Calculated properties

r2SCAN+rVV10 shifted to the HSE06 gap predicts that ZnIn2Te2Se2 (space group P1, #1) has a principal refractive index at 589 nm (axis inclined 54° to c) of 3.19, a principal refractive index at 589 nm (33° from a) of 3.21 and a refractive index at 589 nm for light polarized at 38° to b of 3.28.
r2SCAN+rVV10 shifted to the HSE06 gap predicts that Cs2Nd2PaS6 (space group C2/m) has a refractive index (589 nm, nearly ⊥ ab plane) of 2.04, a principal refractive index at 589 nm (9° from a) of 2.35 and an index of refraction for b-polarized light (589 nm) of 2.58.
r2SCAN+U+rVV10 shifted to the HSE06 gap gives MnGa2Cl8 (space group C2/m) an index of refraction for b-polarized light (589 nm) of 1.73, a principal refractive index at 589 nm (axis inclined 35° to c) of 1.78 and a principal refractive index at 589 nm (31° from a) of 1.80.
r2SCAN shifted to the HSE06 gap predicts that Sc3BSe6 (space group Cmc21, #36) has a na(589 nm) of 3.49, an index of refraction for b-polarized light (589 nm) of 3.28 and a real part of the refractive index for E ∥ c at 589 nm of 3.23.
r2SCAN shifted to the HSE06 gap predicts that SrCu2O4 (space group I41/a, #88) has an ordinary-ray index of refraction at a wavelength of 589 nm of 2.59 and a real part of the refractive index for E ∥ c at 589 nm of 3.39.
r2SCAN+rVV10 shifted to the HSE06 gap gives K3CeU2Te6 (space group C2/m, #12) a principal refractive index at 589 nm (38° from a) of 2.26, a refractive index at 589 nm for light polarized at 37° to b of 2.41 and a principal refractive index at 589 nm (axis inclined 6° to c) of 2.43.
r2SCAN+rVV10 shifted to the HSE06 gap gives tellurium-I an ordinary-ray index of refraction at a wavelength of 589 nm of 7.14 and a real part of the refractive index for E ∥ c at 589 nm of 6.90. Experiment gives it a refractive index of 4.796 (single crystal, at 10000 nm, in the basal plane, 298 K) and a refractive index of 6.246 (single crystal, at 10000 nm, along c, 298 K).
r2SCAN+rVV10 shifted to the HSE06 gap gives Tl2UPu2S6 (space group C2/m, #12) a RI (λ = 589 nm, ⊥ ab plane) of 2.46, an index of refraction for b-polarized light (589 nm) of 3.41 and a na(589 nm) of 4.02.